DFT results

Q: What does HSE give for Mn_Si in tetragonal ZrSiO4 (I41/amd)?
A: The distance from the Mn atom to its nearest neighbour, O (charge +2) is 1.61 Å, the displacement of the Mn atom from the lattice site (charge +2) is 0.00 Å, the distance from the Mn atom to its nearest neighbour, O (charge +1) is 1.66 Å, the displacement of the Mn atom from the lattice site (charge +1) is 0.00 Å, the distance from the Mn atom to its nearest neighbour, O (charge 0) is 1.73 Å and the displacement of the Mn atom from the lattice site (charge 0) is 0.00 Å.

Q: What does HSE give for Mn_Al in MgAl2O4 spinel?
A: The distance from the Mn atom to its nearest neighbour, O (charge +1) is 1.89 Å, the displacement of the Mn atom from the lattice site (charge +1) is 0.00 Å, the distance from the Mn atom to its nearest neighbour, O (charge -1) is 2.12 Å and the displacement of the Mn atom from the lattice site (charge -1) is 0.00 Å.